formula  symmetry  system  functional  remark  substitution energy E_sub [eV]
Ta3Mo8  C2/m  Nb substituting for Ta (site 2 of 2), 1 in 9  rev-vdW-DF2  doubtful: it includes the strain energy of another functional's geometry  0.2